First-principles data

- *AlH2Cl → *AlHCl + *H over Ru(0001): r2SCAN+rVV10//rev-vdW-DF2 (remark: the same calculation in rev-vdW-DF2 missed its lab check) energy barrier for the surface reaction from the adsorbed initial state 0.08 eV, ETS relative to the gas-phase reactant -4.01 eV